Simulation summary

Q: What does HISS + one-dimensional multiphonon theory with HSE06 coupling give for Hf-site Re (Re_Hf) in baddeleyite-type HfO2 (total spin moment of 0 μB in the -3 charge state and 1 μB in the -4 charge state, with a metastable structure in the -3 charge state) (remark: one charge is never the lowest (negative U); a lower electronic state was found; the repulsion is overstated; such values missed their lab check badly, and real capture can be far faster)?
A: The electron trapping cross-section at 300 K, direct multiphonon mechanism, trap charge -3 before capture is 1.2e-21 cm².

Q: What does HISS + one-dimensional multiphonon theory with HSE06 coupling give for C-site Be (Be_C) in 4H-SiC (at the k site of C, total magnetic moment 3 μ_B for q = +1 and 2 μ_B for q = 0) (remark: one charge is never the lowest (negative U); the same atoms are lower as another defect; the spin is unsure; such values missed their lab check badly, and real capture can be far faster)?
A: The hole capture cross-section σ_p at 300 K via direct multiphonon emission, defect charge q = 0 before capture is 1.7e-18 cm².